Within r2SCAN-D4//ωB97X-D3(BJ), the gas-phase dissociative electron attachment e⁻ + LaH(OEt)2 → LaH(OEt)⁻ + OEt (remark: not checked against measurements; a structure keeps a stray imaginary mode) is found to have a thermochemical threshold energy at 0 K of 3.88 eV.
Within PBEsol + Landauer transport, the fcc Cu(111) / L12 Ni3Si(111) junction (listed bottom to top, 4:1 surface-cell match, strain ≤ 1.6%, close-packed rows parallel) (remark: the same calculation in r2SCAN missed its lab check on sharp joins of pure metals; an idealized interface) is found to have a specific resistance of 7.99 fΩ m², a mean electron reflection probability (incident from the lower Cu) of 91.2 %, a mean electron reflection probability (incident from the upper Ni3Si) of 65.8 % and a Landauer conductance per area of 0.09827 ×10¹⁵ S/m².
Within r2SCAN+rVV10, one Ar atom in hydrogenated amorphous silicon carbonitride (SiCN:H) with 21% H (modelled as Si46N32C26H28) (at one cell's bottleneck, in a ring of 10 Si, 6 C and 4 N atoms, centred 1.69 Å from the nearest atom of the undisturbed glass, closest contact Ar to H 2.24 Å) (remark: the glass is a bond-switching model) is found to have a length of the hop over the barrier of 4.8 Å, a largest net move of an atom of the glass in the hop over the barrier of 0.2 Å, a barrier of that single hop from its shallower side (at coarser settings) of 0.75 eV and a barrier of that single hop from its deeper side (at coarser settings) of 0.85 eV.
gaseous MoCl(CO)3 (name: tricarbonylchloromolybdenum) was studied in G0W0@ωB97X-D3(BJ)//ωB97X-D3(BJ) (remark: not checked against measurements), where its binding energy of occupied level 7 (counted from the highest, with levels of like energy grouped) equals 12.7 eV, its binding energy of occupied level 8 (counted from the highest, with levels of like energy grouped) equals 15.2 eV, its binding energy of occupied level 9 (counted from the highest, with levels of like energy grouped) equals 15.6 eV, its binding energy of occupied level 10 (counted from the highest, with levels of like energy grouped) equals 16.0 eV, its binding energy of occupied level 11 (counted from the highest, with levels of like energy grouped) equals 16.3 eV and its binding energy of occupied level 12 (counted from the highest, with levels of like energy grouped) equals 16.7 eV.
Within PBE0-D3(BJ)//ωB97X-D3(BJ), the gas-phase ion-pair formation e⁻ + Cu(NMe2)2 → Cu(NMe2)⁻ + NMe2⁺ (rearranged) + e⁻ (remark: not checked against measurements) is found to have a thermochemical threshold energy at 0 K of 7.67 eV.
Within ωB97M-V/C-PCM//B3LYP-D4, the aqueous cleavage of the Ti-N bond of Ti(OH)3-NHTi(OH)3 (a cluster model of the oxidised surface of a nitride of Ti) by oxalic acid (3 further explicit waters, etchant at 1 mol/L, a path on which the metal first binds the new group) (remark: this method missed its lab check; the metal has fewer neighbors than in many solids, so may react far more easily than its film; the metal may hold too few waters; ωB97M-V's barriers on metals are below measured ones; forms with a further bridge, which can be much lower, were left out) is found to have a Gibbs energy barrier at 25 °C (largest rise from the reactants or any minimum reached first) of 45.8 kJ/mol and a log10 of the Eyring rate per bond in s⁻¹ (25 °C, 1 mol/L of etchant) of 4.8.
the third transition state in the aqueous cleavage of the Si-O bond of Si(OH)F2-OSiH3 (a cluster model of SiO2) by water (4 further explicit waters, in pure water, associative path; at this point: H transfer) was studied in ωB97M-V/SMD//B3LYP-D4, where its Si-O Wiberg bond order (bond to the leaving group) equals 0.44, its intrinsic atomic orbital charge on the central Si equals 1.96 e and its intrinsic atomic orbital charge on the leaving O equals -0.92 e.
O on As's site next to Se on As's site in zinc-blende GaAs in F-43m (charge +1, spin 1/2, about Cs symmetry, nucleus: As with 4 Ga at 2.45 to 2.46 Å, 6.22 Å from the atom with the most spin, mean of 2 alike) was studied in PBEsol on HSE06 geometries (remark: this charge is never the stable one; rough, as it's sensitive to the k-mesh), where its quadrupole coupling eQVzz/h of ⁷⁵As equals -8.56 MHz.
Within rev-vdW-DF2, an ordered monolayer of the phosphonic acid C8H19O3P (R-PO(OH)2 → RPO3H* + H*, R = octyl, H* on a surface anion) on pristine (1-102) face of the α polymorph of Al2O3 (1-molecule cell, 4.11 molecules/nm²) (remark: not checked against measurements) is found to have a reaction energy per molecule (from the uncoated surface and the gas, negative if favourable) of -4.56 eV and a reaction energy per area (from the uncoated surface and the gas, negative if favourable) of -18.7 eV/nm².
Within RPBE//rev-vdW-DF2, OOH on Ru(0001) with 9.8 preadsorbed CO per nm² (in-plane cell area 1.02 nm²) (remark: the same calculation in rev-vdW-DF2 missed its lab check on clean surfaces; an adsorbed state may be short-lived) is found to have a formation energy (against H2O(g) and H2(g)) of 3.59 eV.
Within harmonic transition-state theory on optB88-vdW//rev-vdW-DF2, the reaction HCOOH* → HCO* + OH* on Rh(111) precovered with 1.9 (MeCp) per nm² (in-plane cell area 1.57 nm²) (remark: the same calculation in rev-vdW-DF2 missed its lab check on clean surfaces' barriers; any barrier to entering the layer is left out) is found to have a log10 of the reaction probability per collision from the gas (300 °C, if the layer doesn't block it) of -1.2.
An ordered substitutional alloy with Ge occupying 1/16 of the Cu sites in copper (Cu) in Fm-3m, cubic (neutral Im-3m Cu15Ge cell, [110] uniaxial tensile loading, all other stresses relaxed to zero) was studied in r2SCAN, where its strain energy (at 8.8% tensile strain) equals 21.8 meV/atom and its strain energy (at 10% tensile strain) equals 25.5 meV/atom.
Within LAK on r2SCAN geometries, a Zn atom (bonded to 4 O; 3.47 Å from the defect) at an O vacancy with one H 4.3 Å away (charge +1; as H on metal; the missing O was bonded to 3 Ga and 1 Zn; the metals nearest to the vacant site are Ga at 2.1 Å, Zn at 2.2 Å, Ga at 2.4 Å, Ga at 2.5 Å and Ga at 3.1 Å) in InGaZnO4 in a low-density amorphous state at 5.53 g/cm³ (remark: such values missed their lab check; a learned potential made the glass; the structure isn't a minimum in HSE06; the sign means little, as η is near 1) is found to have a quadrupole coupling C_Q of ⁶⁷Zn of -18.9 MHz.
Within r2SCAN, an H atom (neighbours Ga at 1.55 Å (which has 4 O); nearest O at 2.75 and 2.82 Å; H at 2.13 Å) at an O vacancy holding two H (charge +2; as one H on metal and a hydroxyl; the missing O was bonded to 2 In and 1 Ga; nearest metals Ga at 1.9 Å, In at 2.7 Å, Ga at 3.0 Å, Ga at 3.2 Å and In at 3.4 Å) in a-In-Ga-O (cation ratio In:Ga = 1:2) (remark: such values missed their lab check, which had only other elements; a learned potential made the glass) is found to have a quadrupole coupling C_Q of ²H of 0.075 MHz and a field-gradient asymmetry η of 0.04.
Within r2SCAN, the V_O + 2H defect close to the Al2SiO5/GaN(0001) interface (0.8 Å deep in a-Al2SiO5 on Ga-face GaN (0001), interface 1) (remark: one site in one model; a lower structure may be missing; the passivant doesn't stay bonded at the defect; its depth differs with its charge; not checked against measurements) is found to have a binding energy (positive if bound) relative to 2 separate atoms of interstitial H 2.8 Å into the amorphous Al2SiO5 (Fermi level at the VBM of GaN) of -2.32 eV.
Within rev-vdW-DF2, the reaction SiH3Cl* → SiH3* + Cl* on Ni-terminated δ-Ni2Si(100) (axes b < a < c) precovered with 5.7 Cl per nm² (1.05 nm² cell) (remark: the barrier may be too high, as the path starts above the reactants' lowest state) is found to have a Si-Cl distance in the transition state (breaking bond) of 2.69 Å, a magnitude of the transition state's imaginary frequency (rigid slab) of 75 cm-1, a net Bader charge on the adsorbate in the transition state of -0.08 e and a zero-point correction to the forward barrier of 0.00 eV.
Migration of the Os interstitial in titanium disilicide (TiSi2) in Fddd, orthorhombic (a is the shortest and c the longest lattice vector) was studied in r2SCAN, where its magnetic moment of Os (at the transition state) equals 0 μB, its relaxation volume (at the transition state) equals 23.2 Å³, its shortest Os-Si distance (at the transition state) equals 2.30 Å and its shortest Os-Ti distance (at the transition state) equals 2.51 Å.
The band of the bend of OH bonded to Ge (the higher in wavenumber of 2 such; one mode per cell) at the reacting site after the step Ge-O-H* + Hf(NMe2)4 → Ge-O-Hf(NMe2)3* + HNMe2 (earlier: GeCl4 binds at O-H and loses Cl as HCl, then H2O replaces the grafted group's Cl with OH, releasing HCl (three times)) on Q³ α-cristobalite SiO2(101) surface (4.9 SiOH nm⁻²) (in-plane cell area of 1.6 nm²) was studied in rev-vdW-DF2 (remark: such values missed their lab check in r2SCAN+rVV10; the product may have lower forms), where its harmonic wavenumber equals 1291 cm-1.
Within LAK on r2SCAN geometries, an O atom (bonded to 3 In at 2.04 to 2.18 Å) in amorphous oxide with a metal composition of In:Ga:Zn = 2:1:3 (defect-free, melt-quenched sample 3) (remark: such values missed their lab check; a learned potential made the glass) is found to have a quadrupole coupling C_Q of ¹⁷O of 4.61 MHz.
The Mo interstitial (Mo_{i}) in zircon (ZrSiO4) (at the global minimum of its migration energy profile) was studied in PBEsol (remark: not checked against measurements), where its relaxation volume (charge +2, Fermi level at the valence band top) equals 11.9 Å³ and its relaxation volume (charge +2, Fermi level at the conduction band bottom) equals 20.2 Å³.
the reaction Al(C2H5)2(EtCp)* → Al(C2H5)2* + (EtCp)* on Al-terminated RuAl(100) was studied in RPBE//rev-vdW-DF2 (remark: an adsorbate's ring lies on the surface, and has nearly left its metal; no saddle, and the path may rise further), where its energy of the proposed path's top above the adsorbed reactant equals 0.00 eV.
Au on Ge's site at the perfect screw dislocation in Ge in Fd-3m (Burgers vector 1/2⟨110⟩, line along ⟨110⟩, core structure: glide set, reconstructed with a double period, one defect per 16.1 Å of line) was studied in r2SCAN, where its distance from Au to its nearest atom (at the core, charge -1) equals 2.46 Å, its Löwdin charge of Au (at the core, charge -1) equals 0.67 e, its distance of its best site from the core's centre (charge -1) equals 3.0 Å and its excess Voronoi volume of its best site in the clean core (charge -1) equals 5.4 %.
Within rev-vdW-DF2, the conversion of surface-bound HCOOH to surface-bound COOH and one H adatom on Mo(110) with acac preadsorbed at an areal density of 2.3 nm⁻² (1.75 nm² cell, acac: acetylacetonate) (remark: not checked against measurements; the layer has a lower arrangement that the search missed) is found to have a reaction energy (each species adsorbed separately) of -0.51 eV.
Within RPBE on rescaled rev-vdW-DF2 geometries, an atomic F overlayer on the mixed Ni–Si-terminated (010) facet of NiSi (b < a < c, 5.2×10¹⁴ F atoms/cm²) (remark: the same calculation in rev-vdW-DF2 missed its lab check on pure metals) is found to have a mean adsorption energy per F atom (F taken from gaseous HF minus ½ H2, negative if exothermic) of -1.39 eV.